Calculated properties

When Al$_3$S$_4$ (space group Cmmm) is calculated with GGA-PBEsol, the bulk modulus B$_0$ is 77 GPa.